r2SCAN gives a silver substitutional on carbon (Ag_C) in zinc-blende SiC (charge +3) a distance from Ag to Si (the 4 nearest Si) of 2.31 Å and a stretching force constant between Ag and Si (the 4 nearest Si) of 10.3 eV/Å².